Within transition-state theory on rev-vdW-DF2//r2SCAN+rVV10, the reaction PH2(tBu) → PH(tBu)* + H* (opening one of the surface's Si-O bonds; PH2(tBu) = (tert-butyl)phosphine) on amorphous SiO2 dried to 1.4 free OH per nm², with strained Si atoms exposed (1.45 nm² periodic slab, gas held at 10 Pa) (remark: this method missed its lab check on sticking probabilities; one patch of a glass that a learned potential made; the slab has a lower form; with estimated vibrations) is found to have a log10 of the rate constant of the reaction from the adsorbed state in s⁻¹ (250 °C) of 1.0. The reaction Ru(EtCp)2 → Ru(EtCp)* + EtCp* (Ru(EtCp)2 = bis(ethylcyclopentadienyl)ruthenium) at a full inhibitor layer of acetic acid (bound by AcOH → C2H3O2* + ½ H2; 7.4 per nm²), less one molecule per cell, on clean W(110) (1.48 nm² periodic slab, gas held at 10 Pa) was studied in transition-state theory on optB88-vdW//r2SCAN+rVV10 (remark: not checked against measurements; from a constrained structure, not a true saddle; the inhibitors move aside, over an unknown barrier; with estimated vibrations), where its log10 of the rate constant of the reaction from the adsorbed state in s⁻¹ (250 °C) equals -76.3. Within transition-state theory on rev-vdW-DF2//r2SCAN+rVV10, the reaction RuCp2 → Ru(C5H5)* + C5H5* (RuCp2 = bis(cyclopentadienyl)ruthenium) on amorphous WO3 with 4.1 OH per nm² (a model of tungsten's native oxide) (1.46 nm² cell, gas at 10 Pa) (remark: this method missed its lab check on sticking probabilities; an upper limit; from a constrained structure, not a true saddle; one patch of a glass that a learned potential made; with estimated vibrations) is found to have a log10 of the rate constant of the reaction from the adsorbed state in s⁻¹ (250 °C) of -21.4. Within transition-state theory on optB88-vdW//r2SCAN+rVV10, the reaction InMe3 → InMe2* + Me* (InMe3 = trimethylindium) at a full inhibitor layer of aniline (bound by aniline → C6H6N* + ½ H2; 2.6 per nm²) on clean Mo(110) (1.54 nm² periodic slab, gas held at 10 Pa) (remark: not checked against measurements; an unconfirmed saddle; its electronic state is in doubt; with estimated vibrations) is found to have a log10 of the rate constant of the reaction from the adsorbed state in s⁻¹ (250 °C) of -7.6. The reaction [C4H12NSi]* + Mo(cht)(CO)3 → [C4H12NSi]Mo(cht)(CO)2* + CO (Mo(cht)(CO)3 = tricarbonyl(cycloheptatriene)molybdenum) at a full inhibitor layer of bis(dimethylamino)dimethylsilane (bound by SiMe2(NMe2)2 + H* → SiC4H12N* + C2H7N; 1.8 per nm²), less one molecule per cell, on a-Al2O3 with a surface OH coverage of 7.2 per nm² (1.11 nm² periodic slab, gas held at 10 Pa) was studied in transition-state theory on optB88-vdW//r2SCAN+rVV10 (remark: not checked against measurements; from a constrained structure, not a true saddle; one patch of a glass that a learned potential made; the constraint may raise the top; the slab has a lower form; with estimated vibrations), where its log10 of the rate constant of the reaction from the adsorbed state in s⁻¹ (250 °C) equals -5.2. Within transition-state theory on rev-vdW-DF2//r2SCAN+rVV10, the reaction N-[C2H6ClSi]* + HfCl4 → N-HfCl3* + [C2H6ClSi]Cl at a full inhibitor layer of dichlorodimethylsilane (bound by SiMe2Cl2 + H* → SiC2H6Cl* + HCl; 2.6 per nm²) on amorphous Si3N4, surface groups: 4.3 NH2/nm² + 4.3 NH/nm² (1.16 nm² periodic slab, gas held at 10 Pa) (remark: not checked against measurements; a higher saddle may lie on the way; its edge-sharing tetrahedra may be unusually reactive; one patch of a glass that a learned potential made; the slab has a lower form; with estimated vibrations) is found to have a log10 of the rate constant of the reaction from the adsorbed state in s⁻¹ (250 °C) of -17.5. Within transition-state theory on optB88-vdW//r2SCAN+rVV10, the reaction EtSH → SEt* + H* (by S-H scission; EtSH = ethanethiol) on amorphous HfO2 with 6.7 OH per nm² (1.19 nm² cell, gas at 10 Pa) (remark: r2SCAN+rVV10 missed its lab check on sticking probabilities; one patch of a glass that a learned potential made; other bonds change too; with estimated vibrations) is found to have a log10 of the rate constant of the reaction from the adsorbed state in s⁻¹ (250 °C) of 8.6. The reaction Hacac → acac* + H* (by O-H scission; Hacac = acetylacetone (enol)) on clean Co(0001) (0.84 nm² periodic slab, gas held at 10 Pa) was studied in transition-state theory on rev-vdW-DF2//r2SCAN+rVV10 (remark: this method missed its lab check on sticking probabilities; with estimated vibrations), where its log10 of the rate constant of the reaction from the adsorbed state in s⁻¹ (250 °C) equals 8.4. Within transition-state theory on HSE06-D3(BJ)//r2SCAN+rVV10, the reaction Ru(tmm)(CO)3 → Ru(tmm)(CO)2* + CO (Ru(tmm)(CO)3 = tricarbonyl(trimethylenemethane)ruthenium) at a full inhibitor layer of aniline (bound by aniline + OH* → C6H6N* + H2O; 3.9 per nm²) on a-Ta2O5 with a surface OH coverage of 4.7 per nm² (1.27 nm² periodic slab, gas held at 10 Pa) (remark: not checked against measurements; from a constrained structure, not a true saddle; one patch of a glass that a learned potential made; the slab has a lower form; with estimated vibrations) is found to have a log10 of the rate constant of the reaction from the adsorbed state in s⁻¹ (250 °C) of -27.2. Within transition-state theory on rev-vdW-DF2//r2SCAN+rVV10, the reaction Hf(NMe2)4 → Hf(NMe2)3* + NMe2* (Hf(NMe2)4 = tetrakis(dimethylamido)hafnium) at a full inhibitor layer of diethyl sulfide (bound by Et2S → C2H5S* + C2H5*; 2.5 per nm²) on clean Ru(0001) (1.57 nm² periodic slab, gas held at 10 Pa) (remark: not checked against measurements; an unconfirmed saddle; the inhibitors move aside, over an unknown barrier; with estimated vibrations) is found to have a log10 of the rate constant of the reaction from the adsorbed state in s⁻¹ (250 °C) of -5.7. Within transition-state theory on optB88-vdW//r2SCAN+rVV10, the reaction [C5H7O2]* + Mo(NMe2)4 → NMe2* + [C5H7O2]Mo(NMe2)3* (Mo(NMe2)4 = tetrakis(dimethylamido)molybdenum) at a full inhibitor layer of acetylacetone (enol) (bound by Hacac → C5H7O2* + ½ H2; 3.4 per nm²) on clean (100)-oriented TiN surface (1.78 nm² periodic slab, gas held at 10 Pa) (remark: not checked against measurements; a structure isn't fully relaxed; from a constrained structure, not a true saddle; its electronic state is in doubt; with estimated vibrations) is found to have a log10 of the rate constant of the reaction from the adsorbed state in s⁻¹ (250 °C) of -32.7. The reaction Hf(OiPr)4 → Hf(OiPr)3* + OiPr* (with further changes of bonds; Hf(OiPr)4 = tetraisopropoxohafnium) on bare C54-TiSi2(001) (1.57 nm² cell, gas at 10 Pa) was studied in transition-state theory on rev-vdW-DF2//r2SCAN+rVV10 (remark: this method missed its lab check on sticking probabilities; a higher saddle may lie on the way; a lower path may exist; includes a rearrangement of the surface; other bonds change too; the slab has a lower form), where its log10 of the rate constant of the reaction from the adsorbed state in s⁻¹ (250 °C) equals 5.8. Within transition-state theory on rev-vdW-DF2//r2SCAN+rVV10, the reaction Hf(NEtMe)4 → Hf(NEtMe)3* + NEtMe* (Hf(NEtMe)4 = tetrakis(ethylmethylamido)hafnium) on clean Cu(111) (1.48 nm² periodic slab, gas held at 10 Pa) (remark: this method missed its lab check on sticking probabilities) is found to have a log10 of the rate constant of the reaction from the adsorbed state in s⁻¹ (250 °C) of 7.9. Within transition-state theory on HSE06-D3(BJ)//r2SCAN+rVV10, the reaction MoO2Cl2 → MoOCl2(H)* + O* (in which the surface's Si-Si bond parts, with what it took from the surface in brackets) on Si(100)-(2×1), with one OH and one H on each dimer, and every OH on the same side of the row (1.18 nm² cell, gas at 10 Pa) (remark: r2SCAN+rVV10 missed its lab check on sticking probabilities; with estimated vibrations) is found to have a log10 of the rate constant of the reaction from the adsorbed state in s⁻¹ (250 °C) of 2.7. Within transition-state theory on ωB97M-V//r2SCAN+rVV10, the reaction O-H* + Ru(tmm)(CO)3 → O-Ru(CO)3(tmm·H)* (Ru(tmm)(CO)3 = tricarbonyl(trimethylenemethane)ruthenium) at a full inhibitor layer of butylphosphonic acid (bound by BuPO3H2 + OH* → PC4H10O3* + H2O; 4.5 per nm²) on hydroxylated m-ZrO2(-111) surface (4.5 bridging OH/nm²) (1.33 nm² periodic slab, gas held at 10 Pa) (remark: not checked against measurements; a structure isn't fully relaxed; from a constrained structure, not a true saddle; other bonds change too; the reference layer relaxed to a lower form; with estimated vibrations) is found to have a log10 of the rate constant of the reaction from the adsorbed state in s⁻¹ (250 °C) of -59.5. Within transition-state theory on optB88-vdW//r2SCAN+rVV10, the reaction Ru(dmbd)(CO)3 → C9H9O3Ru* + H* (by C-H scission; Ru(dmbd)(CO)3 = tricarbonyl(2,3-dimethylbutadiene)ruthenium) on a-MoO3 surface (4.1 OH nm⁻²) representing the native oxide of molybdenum (1.46 nm² periodic slab, gas held at 10 Pa) (remark: r2SCAN+rVV10 missed its lab check on sticking probabilities; an electron probably moves on adsorption; from a constrained structure, not a true saddle; one patch of a glass that a learned potential made; with estimated vibrations) is found to have a log10 of the rate constant of the reaction from the adsorbed state in s⁻¹ (250 °C) of 0.7. The reaction Hf(NMe2)4 → Hf(NMe2)3* + NMe2* (Hf(NMe2)4 = tetrakis(dimethylamido)hafnium) at a full inhibitor layer of aniline (bound by aniline → C6H6N* + ½ H2; 4.3 per nm²) on clean (110)-oriented NiAl surface (0.92 nm² periodic slab, gas held at 10 Pa) was studied in transition-state theory on rev-vdW-DF2//r2SCAN+rVV10 (remark: not checked against measurements; from a constrained structure, not a true saddle; its electronic state is in doubt; the inhibitors move aside, over an unknown barrier; with estimated vibrations), where its log10 of the rate constant of the reaction from the adsorbed state in s⁻¹ (250 °C) equals -39.1. Within transition-state theory on optB88-vdW//r2SCAN+rVV10, the reaction O-[C3H9Si]* + HfCl4 → O-HfCl3* + [C3H9Si]Cl at a full inhibitor layer of (dimethylamino)trimethylsilane (bound by SiMe3(NMe2) + H* → SiC3H9* + C2H7N; 3.4 per nm²) on a-InGaZnO4 with a surface OH coverage of 6.9 per nm² (1.16 nm² periodic slab, gas held at 10 Pa) (remark: not checked against measurements; one patch of a glass that a learned potential made; the slab has a lower form; with estimated vibrations) is found to have a log10 of the rate constant of the reaction from the adsorbed state in s⁻¹ (250 °C) of -8.0.